r²SCAN run on Σ3 (110) twist grain boundary in fluorite CoSi2 (remark: may include another fault beside the boundary; a lower structure may exist) finished: largest interstitial void radius, measured to the nearest nucleus = 2.31 angstrom
r²SCAN run on CsCl-type NiAl with a Σ33 (225)[1-10] symmetric tilt grain boundary (remark: a lower structure may exist; may depend on the cell's size) finished: largest interstitial void radius, measured to the nearest nucleus = 2.04 angstrom
r²SCAN run on Σ33(118)[1-10] symmetric tilt GB in bcc Nb finished: largest interstitial void radius, measured to the nearest nucleus = 2.08 angstrom
r²SCAN run on the Σ83 (735)[11-2] symmetric tilt grain boundary in rock-salt MgO finished: largest interstitial void radius, measured to the nearest nucleus = 2.16 angstrom
r²SCAN run on asymmetric 48.2° grain boundary (5 -7 1)/(-1 -1 1) (Σ15) in fcc Ir finished: largest interstitial void radius (void center to nearest nucleus) = 2.17 angstrom
r²SCAN run on the Σ3 (110)/(114)[1-10] asymmetric tilt grain boundary in diamond-cubic Si (remark: may depend on the cell's size) finished: largest interstitial void radius, measured to the nearest nucleus = 2.94 angstrom
r²SCAN run on Σ21 (4-21)[11-2] symmetric tilt grain boundary in rock-salt TiN finished: largest interstitial void radius, measured to the nearest nucleus = 2.01 angstrom
r²SCAN run on [1-10]-axis Σ3 (441)/(225) asymmetric tilt CSL boundary in Ta (bcc) (remark: a lower structure may exist; may depend on the cell's size) finished: largest interstitial void radius, measured to the nearest nucleus = 2.20 angstrom
r²SCAN run on asymmetric 45° grain boundary (11 -2 -9 -8)/(-3 10 -7 -12) in hcp Ru finished: largest interstitial void radius (void center to nearest nucleus) = 2.21 angstrom
r²SCAN run on (10-13) twin interface in MoP (WC type) finished: largest interstitial void radius, measured to the nearest nucleus = 2.22 angstrom
r²SCAN run on Σ25 (430)[001] symmetric tilt grain boundary in CsCl-type IrAl (remark: a lower structure may exist; may depend on the cell's size) finished: largest interstitial void radius, measured to the nearest nucleus = 2.21 angstrom
r²SCAN run on Σ9 (111)/(-1-15)[1-10] asymmetric tilt grain boundary in bcc Mo finished: largest interstitial void radius, measured to the nearest nucleus = 2.20 angstrom